Simulation summary

| formula | space group | system | functional | remark | result | experiment |
|---|---|---|---|---|---|---|
| stishovite (SiO2) | - | Al atom occupying a Si lattice site, substitution level 1/8 | PBEsol+D3 | doubtful: it includes the strain energy of another functional's geometry | substitution energy 0.99 eV | - |
| rock-salt InAs (001) | Fm-3m | slab thickness = 11.5 Å | DFT-LDA | - | density of states within about 0.2 eV of the Fermi level 0.537 states/eV per atom | - |
| ordered Ba0.5Sr0.5Zr0.5Ti0.5O3 | I-4 | - | GGA-PBE | doubtful | hole mass (harmonic mean over directions) 1.294 m_e | - |
| Fe3CoPtNi | P3m1 | - | revPBE | - | net moment 1.74 μB/atom | - |
| B20 CoSi | - | - | rVV10 | doubtful: it includes the strain energy of another functional's geometry | energy of formation -0.50 eV/atom | formation enthalpy -100.42 kJ/mol |
| MgZn3O4 | Amm2 | neutral Mg-on-Zn antisite (site 1 of 2), 32-atom cell, from the pure elements | MACE-MPA-0 (machine-learned potential) | - | defect formation energy -2.37 eV | - |
| InGaAlAs3 | P3m1 | neutral In-on-Ga antisite, 24-atom simulation cell | DFT-LDA | - | calculated gap between filled and empty levels 0.000 eV | - |
| bcc In (001) | - | slab thickness = 11.4 Å | GGA-PBEsol | doubtful: it includes the strain energy of another functional's geometry | surface energy 0.52 J/m2 | In (I4/mmm): mean surface energy 0.63 J/m² (generally measured just below the melting point) |
| GeSc2Te4 (100) | I-4m2 | slab thickness = 8.9 Å | GGA-PBE | - | ionization energy 4.76 eV | - |
| ordered Hf0.5Ti0.5N | P4/nmm | - | SCAN | - | density of states within about 0.2 eV of the Fermi level 0.381 states/eV per atom | - |
| MgCu3 | R-3m | (11-20) surface, 8.1 Å film | GGA-PBEsol | - | surface energy 1.06 J/m2 | - |
| TiVSi4 (110) | F222 | slab thickness = 6.1 Å | GGA-PBEsol | - | work function 4.26 eV | - |
| BC8 Ge | - | - | GGA-PBEsol | - | density of states within about 0.4 eV of the Fermi level 0.209 states/eV per atom | - |
| MgSiO3 (100) | C2/m | slab thickness = 18.8 Å | MACE-MPA-0 (machine-learned potential) | - | surface energy 0.20 J/m2 | - |
| ZrO2 | Pnma | - | GGA-PBEsol | - | energy of formation -3.35 eV/atom | ZrO2 (baddeleyite, P21/c): formation enthalpy -1101 kJ/mol (298.15 K) |
| Al6PSb5 | Pm | - | GGA-PBEsol | - | energy of formation -0.15 eV/atom | - |
| Li3AgPd2H4 | Amm2 | - | r2SCAN meta-GGA | - | density 5.592 g/cm³; mean distance to the nearest neighbour 1.809 Å; lattice constant b 4.425 Å; lattice constant c 10.53 Å; mean distance from Li to its nearest neighbour 2.038 Å; mean distance from Ag to its nearest neighbour 1.873 Å | - |
| CoPAs2Cl2 | C2 | - | rev-vdW-DF2 | - | lattice constant a 12.46 Å; lattice constant b 6.686 Å; lattice constant c 6.826 Å; density 3.999 g/cm³; mean distance to the nearest neighbour 2.254 Å; β of the conventional cell 114.9 ° | - |
| TiPS3 | R-3 | nanosheet, 2 ML | r2SCAN meta-GGA | doubtful | density of states at the Fermi level 0.247 states/eV per atom; spin polarisation near the Fermi level -87.32 %; largest spin moment on one atom 0.765 μB | - |
| MnFe2Ni9 (0001) | P-3m1 | slab thickness = 12.1 Å | MEAM (force field) | - | surface energy 1.82 J/m2 | - |
| TiNbCo6 | P4/mmm | - | GGA-PBE | - | density of states within about 0.4 eV of the Fermi level 1.051 states/eV per atom; spin polarisation near the Fermi level -54.50 %; largest spin moment on one atom 1.064 μB | - |
| SnSiGe (010) | Cm | 8.4 Å layer with hydrogen surface passivation | PET-MAD-S 1.6 (machine-learned potential) | - | surface energy relative to the bulk and H2 molecules 0.378 J/m² | - |
| InGaAl4P4As2 | C2 | - | r2SCAN meta-GGA | - | calculated widest gap near the Fermi level 1.762 eV; calculated gap between filled and empty levels 1.762 eV | - |
| ordered GaSb0.25As0.75 | P-43m | - | GGA-PBE | - | lattice constant a 5.871 Å | - |
| Ga5AlN6 | Cm | P atom occupying a N lattice site (site 3 of 6), substitution level 1/18 | GGA-PBEsol | - | lattice constant a 11.85 Å; lattice constant b 3.208 Å; lattice constant c 7.625 Å; mean distance from the doped site to its 4 nearest neighbours 2.211 Å; change in volume per atom 3.683 % | - |
| IrPt | Pmmn | Au atom occupying a Pt lattice site, substitution level 1/16 | GGA-PBE | doubtful: it includes the strain energy of another functional's geometry | substitution energy 0.85 eV | - |
| ZrSiC2 | P3m1 | neutral C vacancy (next to 1 Si and 3 Zr), 32-atom simulation cell | HSE06 hybrid DFT | - | calculated widest gap near the Fermi level 0.764 eV; calculated gap between filled and empty levels 0.247 eV | - |
| K2NaNb3S9 | P3m1 | - | GGA-PBE | - | hole mass (harmonic mean over directions) 0.687 m_e | - |
| KCuS2 | Cmcm | (100) surface, 13.5 Å film | PET-MAD-S 1.6 (machine-learned potential) | - | surface energy 0.23 J/m2 | - |
| YAuMg | P-62m | - | r2SCAN+rVV10 | doubtful: it includes the strain energy of another functional's geometry | energy of formation -0.47 eV/atom | - |
| fluorite-type CoSi2 | Fm-3m | (111) surface, 9.3 Å film | SevenNet-l3i5 (machine-learned potential) | - | surface energy 1.35 J/m2 | - |
| LiPt | - | slab model of the (11-20) surface, approximately 8 Å thick, with Au on the outermost Li sites | GGA-PBEsol | - | work function 5.17 eV | - |